[DD-PBE0 on HSE06 geometries] Si, Naᵢ–Zn_Si pair, charge 0, spin 1/2, about Cs symmetry, nucleus: Zn with 4 Si at 2.29 to 2.71 Å and 1 Na at 2.50 Å, part of the defect, 2.71 Å from the atom with the most spin (remark: probably depends on the cell's size): zinc-67 nuclear quadrupole coupling constant (NQCC) = 36.9 MHz, atomic spin population (Voronoi partitioning) = 0.082 electrons
[PBEsol] amorphous Co35Ti65, melt-quenched, begun with parallel moments (remark: a learned potential made the glass): approximate Co share of the PDOS at EF = 32 %, approximate Ti share of the PDOS at EF = 68 %
[harmonic transition-state theory on r2SCAN+rVV10//rev-vdW-DF2] RuF₅* + Al* → RuF₄* + AlF* on the Al/Ru-terminated RuAl(110) surface (remark: the same calculation in rev-vdW-DF2 missed its lab check on barriers; the energy of spin polarization is rev-vdW-DF2's; the slab's lower magnetic state isn't used): log₁₀(k_−1/s⁻¹), reverse step, per site with θ = 1 for each reacting adsorbate, T = 300 °C = -6.1
[HSE06 on r2SCAN geometries] 4H-SiC (P63mc) with O on 6.25% of the Si sites (3.0×10²¹ cm⁻³), periodic array of neutral dopants, site beside 4 C (quasi-cubic), at the undoped r2SCAN lattice, site symmetry m, no spin-orbit coupling (remark: not checked against measurements; the structure may be peculiar to so small a cell; another form is close in energy, and other methods may prefer it): CB velocity ratio (doped/undoped, corrected for zone folding, at the EF expected for 1 e⁻ per dopant) = 0.65, spectral weight retained by the unfolded CB at the energy that one electron per dopant would fill it to = 71 %, projection of the conduction band onto O atoms at the Fermi energy for one electron per dopant atom = 4.0 %, percentage contribution of the replaced atom to the undoped conduction band, at the level it would fill to if each dopant gave one electron = 4.6 %
[HSE06] ferroelectric LiTaO₃, Sc_Ta defect (remark: less sure for a partly filled d or f shell; a charge may not be stable; the host's gap is unsure): trap level Et − Ev (+4/+3) = 0.11 eV, trap depth Ec − Et (+4/+3) = 5.31 eV
[PBEsol] anatase TiO2 (I41/amd), interstitial Cr, in the lowest form on its migration path (remark: a rival form or path lies close; not checked against measurements): ΔV_rel (q = +3, EF = EV) = 11.0 Å^3, relaxation volume ΔV_rel of the +3 charge state, Fermi energy at the conduction band edge = 7.4 Å^3
[r2SCAN+rVV10] a single Ni adatom on Hf(0001) (remark: this method missed its lab check on barriers; the program warned about an electronic state; the slab's magnetism may be an artefact): hopping barrier along the easiest diffusion direction = 0.212 eV
[RPBE ΔSCF on r2SCAN+rVV10 geometries] bare Al(111) surface, surface Al atom (bonded to 6 Al, and to F of the adsorbate; 0.4 Å above the adsorbate-free surface's top heavy atom; one of 2 alike) beside reacted XeF2 (split into Xe (with no bond to the surface) and 2 × F (on Al)), adsorption density 0.91 nm⁻² (remark: its lab check passed, but had no case like this; other products may be lower): Al 2p3/2 BE (vs. EF, one-point calibration to experiment) = 72.96 eV, Al 2p3/2 binding energy shift relative to the substrate peak = 0.32 eV
[r2SCAN+rVV10 on r2SCAN geometries] Rh (#225), (111) cleavage through a layer of substitutional Mo on Rh sites, Mo coverage 4.0 atoms nm⁻² or 1 per 4 primitive 1×1 cells, no net cell charge, cleavage through a 2.19 Å interlayer gap (remark: the same calculation in r2SCAN missed its lab check; r2SCAN probably overstates the clean faces' magnetism): change in relaxed work of separation per Mo atom (bulk-to-surface segregation energy, negative if embrittling) = 0.42 eV, relative change in relaxed W_sep vs. the pure crystal = 5.1 %
[transition-state theory on r2SCAN+rVV10 with rev-vdW-DF2's prefactor] adsorbed In monomer on the clean (001) surface of beta-Mo₂N (remark: this method missed its lab check on barriers; the slab's magnetism may be an artefact): jump rate per path along the easiest diffusion direction at 25 °C = 550 s⁻¹, jump rate per path along the easiest diffusion direction at 100 °C = 51000 s⁻¹, jump rate per path along the easiest diffusion direction at 250 °C = 9e+06 s⁻¹, jump rate per path along the easiest diffusion direction at 400 °C = 1.6e+08 s⁻¹
[HSE06] cubic Y2O3 (Ia-3), F on O's site next to N on O's site, charge +1, spin 1/2, about C1 symmetry, nucleus: O with 4 Y at 2.25 to 2.36 Å, 2.99 Å from the atom with the most spin: ¹⁷O HFC principal value Aii (lowest in magnitude) = -0.21 MHz, oxygen-17 hyperfine interaction tensor eigenvalue with the middle absolute value = -0.27 MHz, ¹⁷O principal hyperfine coupling constant (largest in magnitude) = -7.74 MHz, A_iso^core(¹⁷O) = 1.84 MHz
[PBE0-D3(BJ)/SMD//B3LYP-D4 with 12 explicit outer waters] the aqueous equilibrium [Mn(SO4)(H2O)5] ⇌ [Mn(SO4)(OH)(H2O)4]⁻ + H⁺, ligand, in any protonation state: sulfate (remark: the same calculation in ωB97M-V/SMD missed its lab check; the method's mean absolute error on like measurements is 2.2 log units): −log₁₀ Ka (T = 25 °C) = 10.7